Simulation summary

Q: What does harmonic transition-state theory on RPBE//rev-vdW-DF2 give for the reaction Mo((CH3)3CN)2(N(CH3)2)2* → Mo(CH3C(CH2)(CH3)N)((CH3)3CN)(N(CH3)2)2* + H* on Mo(110) precovered with 4.6 NH per nm² (in-plane cell area 1.75 nm²) (remark: may be too fast, as any rise to the separated fragments isn't counted)?
A: The log₁₀ of the reaction probability per gas-surface collision at 300 °C, without blocking by the layer is -27.3.

Q: What does harmonic transition-state theory on RPBE//rev-vdW-DF2 give for Ru(PF3)5* → Ru(PF3)4* + PF3* on Ru(0001) precovered with 3.8 N atoms/nm² (in-plane cell area 1.59 nm²) (remark: the barrier may be too high, as the path starts above the reactants' lowest state; further bonds break past the saddle)?
A: The log₁₀ of the reaction probability per gas-surface collision at 300 °C, without blocking by the layer is -32.9.